optB88-vdW//rev-vdW-DF2 gives the reaction Al(CH3)3* → Al(CH3)2* + CH3* on Ru(0001) precovered with 9.8 O per nm² (1.02 nm² cell) (remark: the same calculation in rev-vdW-DF2 missed its lab check on clean surfaces' barriers; an adsorbed state may be short-lived; no saddle, as the path falls straight to the products; the top lies below the separated reactants or products) a maximum energy along the proposed reaction path, relative to the adsorbed reactant of -0.21 eV. rev-vdW-DF2 predicts that H transfer to the surface (SiH2Cl2* → SiHCl2* + H*) on the Si-terminated NbSi2(10-12) slab with a preadsorbed F layer of 16.3 atoms nm⁻² (supercell area of 1.53 nm²) (remark: this method missed its lab check on clean surfaces' barriers; the surface itself rearranges; the layer rearranges into a lower form than its reference; it may split as it lands; the layer has a lower arrangement that the search missed; counts from the reactant's rearranged layer; may include a further rebuilding of the surface; no saddle, and the path may rise further) has a maximum energy along the proposed reaction path, relative to the adsorbed reactant of 1.36 eV.